Calculated properties

Task: estimate the r²SCAN+rVV10 shifted to the HSE06 gap result for TlSbCl6 (space group C2/c).
Answer: index of refraction along b at a wavelength of 589 nm 2.01, refractive index n for 589 nm light polarised at 39° to the c axis 2.03 and refractive index at 589 nm in a direction 28° from the a axis 2.03

Q: What does r²SCAN+rVV10 shifted to the HSE06 gap give for TbDyCl3 (space group C2/m)?
A: The refractive index at 589 nm in a direction 8° from the a axis is 1.95, the refractive index approximately perpendicular to (001) at a wavelength of 589 nm is 2.64 and the index of refraction along b at a wavelength of 589 nm is 3.90.

Q: What does r²SCAN shifted to the HSE06 gap give for Ag2TcF6 (space group P42/mnm)?
A: The ordinary-ray index of refraction at a wavelength of 589 nm is 1.70 and the real part of the refractive index for E ∥ c at 589 nm is 1.71.

Q: What does r²SCAN+rVV10 shifted to the HSE06 gap give for RbBaPaS4 (space group I4mm)?
A: The ordinary-ray index of refraction at a wavelength of 589 nm is 2.45 and the real part of the refractive index for E ∥ c at 589 nm is 2.47.